DFT results

tetragonal PtGe2O6 [P4_2/mnm, no. 136], temperature: 300 / r2SCAN / κL along c at 300 K (r2SCAN-BTE) 44.16 W m⁻¹ K⁻¹ / phonon thermal conductivity divided by linear expansion coefficient at 300 K from r2SCAN 8.08 MW/m
cubic KBaTlGe [F-43m, no. 216] / r2SCAN / magnetic moment per atom 0.0 μB/atom
rhombohedral Ca2Zr2N3 [R-3m, no. 166] / optB86b-vdW / mean atomic volume 15 Å^3/atom
monoclinic YAlSe2Cl2 [P2/c, no. 13] / r2SCAN / mean atomic volume 30 Å^3/atom
Hf2O [Pnnm], (011) surface / r2SCAN / surface energy γ 1.9 J m⁻²
trigonal Li3Cu2Zn4 [P-3m1, no. 164] / r2SCAN / crystallographic density Dx 5.81 g/cc / energy relative to competing phases 3 meV/atom / E_coh 2.22 eV/atom / electronic density of states at the Fermi level N(EF) 0.27 per eV per atom
rhombohedral LaAuO2 [R-3m, no. 166] / G0W0 from r²SCAN (with r²SCAN's spin-orbit coupling added) / calculated smallest direct gap from G0W0 with spin-orbit coupling 3.94 eV / calculated Eg,dir − Eg (G0W0+SOC) 0.17 eV
LaY3Ge3 [R3c] / HSEsol / mean atomic volume 25 Å^3/atom
monoclinic NaAg5Si3O9 [P2_1/c, no. 14] / r2SCAN / shear modulus G 14 GPa / modulus of elasticity in tension 37 GPa
triclinic Mg2Ga2(CN2)5 [P-1, no. 2] / DD-r²SCANH with spin-orbit coupling / lowest direct band-to-band transition energy minus band gap in DD-r2SCANH 0.03 eV
hexagonal La5Mg3N7 [P6_3/mmc, no. 194] / r²SCAN with the gap of HSE06, with independent particles / extinction coefficient κ of the film at a wavelength of 193 nm 1.42 / film n at 193 nm 2.39
rhombohedral K2NiF6 [R-3m, no. 166] / r2SCAN / crystallographic density Dx 3.34 g/cc / energy relative to competing phases 9 meV/atom / E_coh 3.75 eV/atom